Simulation summary

[r2SCAN+rVV10] Ca(001) on top of Sc-terminated ScB2(0001): work of separation W_sep = 1.43 J/m², metal–substrate work of adhesion W_a (not exceeding 2σ_metal) = 1.10 J/m², contact angle (CA) = 0 deg
[r2SCAN+rVV10] CrN(100) [Fm-3m]/Ga2O3(100) [C2/m]: work of separation W_sep = 2.72 J/m², minimum atom–atom distance between film and substrate = 2.02 Å, interfacial dipole = 0.00 eV